- C$_6$H$_3$CsN$_2$O$_6$ [P$\bar{1}$]: r²SCAN+rVV10 electron density-of-states effective mass 4.8 m0, effective density of states in the conduction band at 300 K 2.7e+20 cm^-3, energy offset of the second conduction band from the first 0.34 eV, effective mass (holes) 6.2 m0, valence-band density-of-states effective mass 5.2 m0, N$_v$ at 300 K 3e+20 cm^-3
- silver copper fluoride (AgCu$_4$F$_7$) [Imm2]: DFT-r2SCAN electron density-of-states effective mass 12 m0, effective density of states in the conduction band at 300 K 9.9e+20 cm^-3, ΔE to next CB (same spin) 0.00 eV, effective mass (holes) 6.3 m0, valence-band density-of-states effective mass 7.3 m0, N$_v$ at 300 K 5e+20 cm^-3
- calcium iron chromium oxide (Ca$_4$Fe$_3$CrO$_{10}$) [P2$_1$/c]: r²SCAN+U electron density-of-states effective mass 8.9 m0, effective density of states in the conduction band at 300 K 6.7e+20 cm^-3, ΔE to next CB (same spin) 0.02 eV, effective mass (holes) 3.7 m0, valence-band density-of-states effective mass 3.8 m0, N$_v$ at 300 K 1.9e+20 cm^-3
- Ag$_3$Br$_4$H [P2$_1$]: r²SCAN+rVV10 electron density-of-states effective mass 0.29 m0, effective density of states in the conduction band at 300 K 3.9e+18 cm^-3, energy offset of the second conduction band from the first 1.87 eV, effective mass (holes) 1.3 m0, valence-band density-of-states effective mass 1.4 m0, N$_v$ at 300 K 4.4e+19 cm^-3
- barium calcium tantalum nitride (BaCaTaN$_3$) [Cmcm]: DFT-r2SCAN electron density-of-states effective mass 0.75 m0, effective density of states in the conduction band at 300 K 1.6e+19 cm^-3, energy offset of the second conduction band from the first 0.15 eV, effective mass (holes) 0.85 m0, valence-band density-of-states effective mass 2.9 m0, N$_v$ at 300 K 1.3e+20 cm^-3
- cesium sodium tungsten fluoride (CsNaWF$_6$) [P$\bar{3}$1c]: r²SCAN+U electron density-of-states effective mass 19 m0, effective density of states in the conduction band at 300 K 2.1e+21 cm^-3, ΔE to next CB (same spin) 0.00 eV, absolute energy difference between the majority- and minority-spin conduction band edges 0.95 eV, valence-band density-of-states effective mass 24 m0, N$_v$ at 300 K 3e+21 cm^-3
- Ba$_2$Bi$_2$CaCuF$_{14}$ [C2/c]: DFT-r2SCAN electron density-of-states effective mass 19 m0, effective density of states in the conduction band at 300 K 2.1e+21 cm^-3, ΔE to next CB (same spin) 0.00 eV, absolute energy difference between the majority- and minority-spin conduction band edges 3.07 eV, valence-band density-of-states effective mass 17 m0, N$_v$ at 300 K 1.7e+21 cm^-3
- AcBrCrO$_4$ [C2/m]: DFT-r2SCAN electron density-of-states effective mass 17 m0, effective density of states in the conduction band at 300 K 1.7e+21 cm^-3, energy offset of the second conduction band from the first 0.00 eV, effective mass (holes) 1.4 m0, valence-band density-of-states effective mass 8.3 m0, N$_v$ at 300 K 5.9e+20 cm^-3
- MnCmGeO$_5$ [P$\bar{1}$]: r²SCAN+U electron density-of-states effective mass 4.4 m0, effective density of states in the conduction band at 300 K 2.3e+20 cm^-3, ΔE to next CB (same spin) 1.00 eV, absolute energy difference between the majority- and minority-spin conduction band edges 1.47 eV, effective mass (holes) 3.0 m0, valence-band density-of-states effective mass 2.1 m0
- sodium dysprosium thulium telluride (Na$_2$DyTmTe$_4$) [P2/m]: r²SCAN+rVV10 electron density-of-states effective mass 1.1 m0, effective density of states in the conduction band at 300 K 2.9e+19 cm^-3, energy offset of the second conduction band from the first 0.01 eV, effective mass (holes) 0.52 m0, valence-band density-of-states effective mass 0.96 m0, N$_v$ at 300 K 2.4e+19 cm^-3
- As$_2$AuO$_7$Sc [C2]: DFT-r2SCAN electron density-of-states effective mass 0.55 m0, effective density of states in the conduction band at 300 K 1e+19 cm^-3, energy offset of the second conduction band from the first 1.56 eV, effective mass (holes) 4.8 m0, valence-band density-of-states effective mass 8.3 m0, N$_v$ at 300 K 5.9e+20 cm^-3
- silver aluminum sulfide (Ag$_9$AlS$_6$) [P1]: DFT-r2SCAN electron density-of-states effective mass 0.14 m0, effective density of states in the conduction band at 300 K 1.4e+18 cm^-3, energy offset of the second conduction band from the first 2.38 eV, effective mass (holes) 1.5 m0, valence-band density-of-states effective mass 2.4 m0, N$_v$ at 300 K 9.3e+19 cm^-3
- actinium titanium vanadium oxide (Ac$_2$TiVO$_6$) [P2$_1$/c]: r²SCAN+U electron density-of-states effective mass 3.0 m0, effective density of states in the conduction band at 300 K 1.3e+20 cm^-3, ΔE to next CB (same spin) 0.12 eV, effective mass (holes) 3.8 m0, valence-band density-of-states effective mass 5.5 m0, N$_v$ at 300 K 3.2e+20 cm^-3
- cobalt gallium chromium oxide (CoGaCrO$_4$) [P4$_1$22]: r²SCAN+U electron density-of-states effective mass 2.5 m0, effective density of states in the conduction band at 300 K 9.8e+19 cm^-3, ΔE to next CB (same spin) 0.00 eV, effective mass (holes) 6.6 m0, valence-band density-of-states effective mass 9.3 m0, N$_v$ at 300 K 7.2e+20 cm^-3
- C$_8$H$_{18}$Cl$_3$FeN$_2$O$_6$ [C2]: r²SCAN+U+rVV10 electron density-of-states effective mass 21 m0, effective density of states in the conduction band at 300 K 2.5e+21 cm^-3, ΔE to next CB (same spin) 0.02 eV, absolute energy difference between the majority- and minority-spin conduction band edges 1.38 eV, effective mass (holes) 14 m0, valence-band density-of-states effective mass 8.6 m0
- Cl$_2$HgIRb [Pmmn]: r²SCAN+rVV10 electron density-of-states effective mass 0.59 m0, effective density of states in the conduction band at 300 K 1.1e+19 cm^-3, energy offset of the second conduction band from the first 0.53 eV, effective mass (holes) 1.8 m0, valence-band density-of-states effective mass 1.9 m0, N$_v$ at 300 K 6.5e+19 cm^-3
- O$_{13}$P$_4$Rb$_2$Si [P$\bar{1}$]: DFT-r2SCAN electron density-of-states effective mass 0.52 m0, effective density of states in the conduction band at 300 K 9.4e+18 cm^-3, energy offset of the second conduction band from the first 0.56 eV, effective mass (holes) 17 m0, valence-band density-of-states effective mass 13 m0, N$_v$ at 300 K 1.1e+21 cm^-3
- C9H14CuF3O3S [P-1]: r²SCAN+rVV10 electron density-of-states effective mass 7.1 m0, effective density of states in the conduction band at 300 K 4.8e+20 cm^-3, energy offset of the second conduction band from the first 0.03 eV, valence-band density-of-states effective mass 24 m0, N$_v$ at 300 K 2.9e+21 cm^-3, energy offset between the first and second valence bands 0.00 eV
- Na$_4$P$_4$SiSr$_2$ [Cc]: DFT-r2SCAN electron density-of-states effective mass 0.34 m0, effective density of states in the conduction band at 300 K 5.1e+18 cm^-3, energy offset of the second conduction band from the first 0.81 eV, effective mass (holes) 3.4 m0, valence-band density-of-states effective mass 7.6 m0, N$_v$ at 300 K 5.2e+20 cm^-3
- sodium cobalt fluoride (Na$_5$Co$_3$F$_{14}$) [P2$_1$/c]: r²SCAN+U electron density-of-states effective mass 23 m0, effective density of states in the conduction band at 300 K 2.8e+21 cm^-3, ΔE to next CB (same spin) 0.00 eV, absolute energy difference between the majority- and minority-spin conduction band edges 0.13 eV, effective mass (holes) 27 m0, valence-band density-of-states effective mass 11 m0
- FHoO$_3$Se [P2$_1$/c]: DFT-r2SCAN electron density-of-states effective mass 3.0 m0, effective density of states in the conduction band at 300 K 1.3e+20 cm^-3, energy offset of the second conduction band from the first 0.00 eV, effective mass (holes) 3.4 m0, valence-band density-of-states effective mass 8.4 m0, N$_v$ at 300 K 6.1e+20 cm^-3
- Sr2SmBiO6 [P21/c]: DFT-r2SCAN electron density-of-states effective mass 0.57 m0, effective density of states in the conduction band at 300 K 1.1e+19 cm^-3, energy offset of the second conduction band from the first 0.26 eV, effective mass (holes) 4.3 m0, valence-band density-of-states effective mass 8.8 m0, N$_v$ at 300 K 6.5e+20 cm^-3
- ordered In$_{0.5}$Ga$_{0.5}$F$_2$ [C2/m]: DFT-r2SCAN electron density-of-states effective mass 0.79 m0, effective density of states in the conduction band at 300 K 1.8e+19 cm^-3, energy offset of the second conduction band from the first 0.78 eV, effective mass (holes) 2.6 m0, valence-band density-of-states effective mass 4.9 m0, N$_v$ at 300 K 2.7e+20 cm^-3
- lanthanum rhodium ruthenium oxide (La$_2$RhRuO$_8$) [P$\bar{1}$]: DFT-r2SCAN electron density-of-states effective mass 17 m0, effective density of states in the conduction band at 300 K 1.8e+21 cm^-3, ΔE to next CB (same spin) 0.00 eV, effective mass (holes) 5.9 m0, valence-band density-of-states effective mass 4.7 m0, N$_v$ at 300 K 2.5e+20 cm^-3